Q: What does r2SCAN+rVV10 give for an unsupported (001) nanosheet comprising 3 cationic layers of orthorhombic Pca21-ZrO2 (polar c axis, OH⁻ groups added to the positive face and H⁺ ions to the negative face, 1 of each per 27 Å² surface cell) (remark: not checked against measurements; rough, as the bare film leaves this phase)?
A: The energy change from the bare film (per pair of charges put on the faces, taking up H2O, negative if favorable) is -0.945 eV.

Task: estimate the PBEsol on r2SCAN+rVV10 geometries result for a free-standing (100) film of 2 cation layers cut from polar orthorhombic (Pca21) HfO2 (polar axis c, with 2 × (O replaced by 2 F) on each face per 25 Å² cell) (remark: not checked against measurements; rough, as the bare film leaves this phase).
Answer: energy change from the bare film (per O replaced by 2 F, taking up HF and giving off H2O, negative if favorable) -1.911 eV